Formula & Symmetry & System & Theory & Remark & Result \\
\hline
GaN & - & interstitial Fe, charge +3, 5 unpaired electrons, no free-carrier scattering, 1e20 defects/cm³ & HSE06 (partly with r2SCAN force constants) + T-matrix and Boltzmann transport & the same calculation in r2SCAN missed its lab check on dopants that give free carriers; the defect's scattering is probably a little low; leaves out scattering by the defect's spin or reorientation & lattice thermal conductivity at 300 K (perpendicular to c) 100 W/(m K); lattice thermal conductivity at 300 K (along c) 89.3 W/(m K) \\
beta-CSi & - & Re dopant on a C site, charge +1, 2 unpaired electrons, Re relaxed off the site, no free-carrier scattering, 1e20 defects/cm³ & PBEsol (partly with r2SCAN force constants) + T-matrix and Boltzmann transport & the same calculation in r2SCAN missed its lab check on dopants that give free carriers; leaves out scattering by the defect's spin or reorientation; from a small supercell, whose images affect the defect strongly & lattice thermal conductivity at 300 K (with only the defect's mass change) 155 W/(m K) \\
ZnInGaO4 & R3m & Mn on Zn's site, ordered model, charge +3, 2 unpaired electrons, no free-carrier scattering, 1e20 defects/cm³, averaged over directions & PBEsol (partly with r2SCAN force constants) + T-matrix and Boltzmann transport & the same calculation in r2SCAN missed its lab check on dopants that give free carriers; the defect's scattering is probably a little low; leaves out scattering by the defect's spin or reorientation; the real, disordered material conducts heat much less well & lattice thermal conductivity at 300 K (free paths limited by boundaries to 20 nm) 4.14 W/(m K); lattice thermal conductivity at 300 K (free paths limited by boundaries to 100 nm) 6.48 W/(m K); lattice thermal conductivity at 300 K (free paths limited by boundaries to 1000 nm) 10.6 W/(m K) \\
β-Ga2O3 & C2/m, #12 & Rh dopant on a Ga site, octahedral Ga site, neutral, 1e20 defects/cm³, averaged over directions & PBEsol (partly with r2SCAN force constants) + T-matrix and Boltzmann transport & the same calculation in r2SCAN missed its lab check & lattice thermal conductivity at 300 K (with only the defect's mass change) 16.6 W/(m K); lattice thermal conductivity at 300 K (with only the defect's force-constant change) 16.3 W/(m K) \\
monoclinic O2Zr & P21/c, #14 & C dopant on an O site, threefold O site, charge -2, no free-carrier scattering, 1e20 defects/cm³, axes a < b < c & r2SCAN + T-matrix and Boltzmann transport & this method missed its lab check on dopants that give free carriers; the defect's scattering is probably a little low; the host's anharmonic force constants fit less well than usual & lattice thermal conductivity at 300 K (along a) 9.38 W/(m K); lattice thermal conductivity at 300 K (along b) 10.9 W/(m K); lattice thermal conductivity at 300 K (perpendicular to a and b) 8.27 W/(m K) \\
zinc-blende GeSi & F-43m & W on Ge's site, ordered model, charge -2, no free-carrier scattering, 1e20 defects/cm³ & HSE06 (partly with r2SCAN force constants) + T-matrix and Boltzmann transport & the same calculation in r2SCAN missed its lab check on dopants that give free carriers; from a small supercell, whose images affect the defect strongly; the real, disordered material conducts heat much less well & lattice thermal conductivity at 300 K (with only the defect's mass change) 51.8 W/(m K); lattice thermal conductivity at 300 K (with only the defect's force-constant change) 69.1 W/(m K) \\
C & Fd-3m & interstitial F, charge -1, no free-carrier scattering, 1e20 defects/cm³ & PBEsol (partly with r2SCAN force constants) + T-matrix and Boltzmann transport & the same calculation in r2SCAN missed its lab check on dopants that give free carriers; may not be converged in the phonon mesh; from a small supercell, whose images affect the defect strongly; rough, as an atom is too loosely held to be harmonic & lattice thermal conductivity at 300 K (with only the defect's force-constant change, as if it had no mass) 722 W/(m K) \\
baddeleyite-type HfO2 & - & N dopant on an O site, threefold O site, charge +4, 1 unpaired electron, N relaxed off the site, like an interstitial beside a vacancy, no free-carrier scattering, 1e20 defects/cm³, averaged over directions & HSE06 (partly with r2SCAN force constants) + T-matrix and Boltzmann transport & the same calculation in r2SCAN missed its lab check on dopants that give free carriers; leaves out scattering by the defect's spin or reorientation; the host's anharmonic force constants fit less well than usual & lattice thermal conductivity at 300 K (with only the defect's mass change) 13.1 W/(m K) \\
Ge & - & substitutional Nb, charge +1, Nb relaxed off the site, like an interstitial beside a vacancy, no free-carrier scattering, 1e20 defects/cm³ & HSE06 (partly with r2SCAN force constants) + T-matrix and Boltzmann transport & the same calculation in r2SCAN missed its lab check on dopants that give free carriers; rough, as its electronic state depends on the k-points; the force constants are rough & lattice thermal conductivity at 300 K (free paths limited by boundaries to 20 nm) 5.20 W/(m K); lattice thermal conductivity at 300 K (free paths limited by boundaries to 100 nm) 8.66 W/(m K); lattice thermal conductivity at 300 K (free paths limited by boundaries to 1000 nm) 15.1 W/(m K) \\
bixbyite In2O3 & Ia-3, #206 & Se dopant on an O site, charge +4, Se relaxed off the site, like an interstitial beside a vacancy, no free-carrier scattering, 1e20 defects/cm³ & HSE06 (partly with r2SCAN force constants) + T-matrix and Boltzmann transport & the same calculation in r2SCAN missed its lab check on dopants that give free carriers; the defect's scattering is probably a little low & lattice thermal conductivity at 300 K (with only the defect's force-constant change) 6.50 W/(m K) \\
rutile O2Sn & - & Co dopant on a Sn site, neutral, 1 unpaired electron, averaged over directions & HSE06 (partly with r2SCAN force constants) + T-matrix and Boltzmann transport & the same calculation in r2SCAN missed its lab check; leaves out scattering by the defect's spin or reorientation & lattice thermal conductivity at 300 K (1e17 defects/cm³) 47.7 W/(m K); lattice thermal conductivity at 300 K (1e18 defects/cm³) 47.6 W/(m K); lattice thermal conductivity at 300 K (1e19 defects/cm³) 46.7 W/(m K); lattice thermal conductivity at 300 K (1e20 defects/cm³) 40.1 W/(m K); lattice thermal conductivity at 300 K (1e21 defects/cm³) 23.0 W/(m K) \\
α-Al2O3 & R-3c & V on Al's site, neutral, 2 unpaired electrons, 1e20 defects/cm³ & PBEsol (partly with r2SCAN force constants) + T-matrix and Boltzmann transport & the same calculation in r2SCAN missed its lab check; leaves out scattering by the defect's spin or reorientation; sensitive to a small gap between the defect's levels & lattice thermal conductivity at 300 K (perpendicular to c) 32.9 W/(m K); lattice thermal conductivity at 300 K (along c) 33.2 W/(m K) \\
OZn & - & Cr dopant on a Zn site, charge +1, 3 unpaired electrons, no free-carrier scattering, 1e20 defects/cm³ & HSE06 (partly with r2SCAN force constants) + T-matrix and Boltzmann transport & the same calculation in r2SCAN missed its lab check on dopants that give free carriers; the defect's scattering is probably a little low; leaves out scattering by the defect's spin or reorientation & lattice thermal conductivity at 300 K (perpendicular to c) 36.5 W/(m K); lattice thermal conductivity at 300 K (along c) 40.2 W/(m K) \\
AlN & - & interstitial Ru, charge +2, no free-carrier scattering, 1e20 defects/cm³, averaged over directions & HSE06 (partly with r2SCAN force constants) + T-matrix and Boltzmann transport & the same calculation in r2SCAN missed its lab check on dopants that give free carriers; the defect's scattering is probably a little low & lattice thermal conductivity at 300 K (free paths limited by boundaries to 20 nm) 24.7 W/(m K); lattice thermal conductivity at 300 K (free paths limited by boundaries to 100 nm) 45.9 W/(m K); lattice thermal conductivity at 300 K (free paths limited by boundaries to 1000 nm) 72.2 W/(m K) \\
cubic BP & - & interstitial Cl, charge +1, no free-carrier scattering, 1e20 defects/cm³ & HSE06 (partly with r2SCAN force constants) + T-matrix and Boltzmann transport & the same calculation in r2SCAN missed its lab check on dopants that give free carriers; from a small supercell, whose images affect the defect strongly & lattice thermal conductivity at 300 K (free paths limited by boundaries to 20 nm) 27.7 W/(m K); lattice thermal conductivity at 300 K (free paths limited by boundaries to 100 nm) 62.8 W/(m K); lattice thermal conductivity at 300 K (free paths limited by boundaries to 1000 nm) 115 W/(m K) \\
InP & - & K dopant on an In site, charge -2, K relaxed off the site, no free-carrier scattering, 1e20 defects/cm³ & r2SCAN + T-matrix and Boltzmann transport & this method missed its lab check on dopants that give free carriers; the defect's scattering is probably a little low & lattice thermal conductivity at 300 K (with only the defect's force-constant change) 15.7 W/(m K) \\
BN & F-43m, #216 & interstitial Al, charge +1, no free-carrier scattering, 1e20 defects/cm³ & PBEsol (partly with r2SCAN force constants) + T-matrix and Boltzmann transport & the same calculation in r2SCAN missed its lab check on dopants that give free carriers; the defect's scattering is probably a little low; from a small supercell, whose images affect the defect strongly & lattice thermal conductivity at 300 K (free paths limited by boundaries to 20 nm) 48.1 W/(m K); lattice thermal conductivity at 300 K (free paths limited by boundaries to 100 nm) 95.4 W/(m K); lattice thermal conductivity at 300 K (free paths limited by boundaries to 1000 nm) 137 W/(m K) \\
beta-N4Si3 & - & interstitial P, charge +2, 1 unpaired electron, no free-carrier scattering, averaged over directions & r2SCAN + T-matrix and Boltzmann transport & this method missed its lab check on dopants that give free carriers; the defect's scattering is probably a little low; leaves out scattering by the defect's spin or reorientation; this method makes the pure crystal's conductivity far too high & lattice thermal conductivity at 300 K (1e17 defects/cm³) 205 W/(m K); lattice thermal conductivity at 300 K (1e18 defects/cm³) 201 W/(m K); lattice thermal conductivity at 300 K (1e19 defects/cm³) 178 W/(m K); lattice thermal conductivity at 300 K (1e20 defects/cm³) 103 W/(m K); lattice thermal conductivity at 300 K (1e21 defects/cm³) 38.1 W/(m K) \\
GaP & - & Cl dopant on a P site, neutral, Cl relaxed off the site, 1e20 defects/cm³ & r2SCAN + T-matrix and Boltzmann transport & this method missed its lab check; rough, as an atom is too loosely held to be harmonic & lattice thermal conductivity at 300 K (free paths limited by boundaries to 20 nm) 5.13 W/(m K); lattice thermal conductivity at 300 K (free paths limited by boundaries to 100 nm) 8.80 W/(m K); lattice thermal conductivity at 300 K (free paths limited by boundaries to 1000 nm) 12.9 W/(m K) \\
MgO & - & Re dopant on a Mg site, charge -1, no free-carrier scattering, 1e20 defects/cm³ & HSE06 (partly with r2SCAN force constants) + T-matrix and Boltzmann transport & the same calculation in r2SCAN missed its lab check on dopants that give free carriers; the defect's scattering is probably a little low & lattice thermal conductivity at 300 K (with only the defect's force-constant change) 40.2 W/(m K) \\
zinc-blende AlP & F-43m, #216 & B dopant on a P site, neutral, 2 unpaired electrons, 1e20 defects/cm³ & PBEsol (partly with r2SCAN force constants) + T-matrix and Boltzmann transport & the same calculation in r2SCAN missed its lab check; leaves out scattering by the defect's spin or reorientation; rough, as its electronic state depends on the k-points & lattice thermal conductivity at 300 K (free paths limited by boundaries to 20 nm) 8.76 W/(m K); lattice thermal conductivity at 300 K (free paths limited by boundaries to 100 nm) 15.6 W/(m K); lattice thermal conductivity at 300 K (free paths limited by boundaries to 1000 nm) 23.4 W/(m K) \\
GaSb & - & interstitial Cu, charge +1, no free-carrier scattering, 1e20 defects/cm³ & PBEsol (partly with r2SCAN force constants) + T-matrix and Boltzmann transport & the same calculation in r2SCAN missed its lab check on dopants that give free carriers; the defect's scattering is probably a little low; the host's gap nearly or wholly closes in this functional & lattice thermal conductivity at 300 K (with only the defect's force-constant change, as if it had no mass) 21.7 W/(m K) \\
wurtzite BeO & P63mc & interstitial As, charge +3, no free-carrier scattering, 1e20 defects/cm³ & PBEsol (partly with r2SCAN force constants) + T-matrix and Boltzmann transport & the same calculation in r2SCAN missed its lab check on dopants that give free carriers; the defect's scattering is probably a little low & lattice thermal conductivity at 300 K (perpendicular to c) 95.4 W/(m K); lattice thermal conductivity at 300 K (along c) 99.8 W/(m K) \\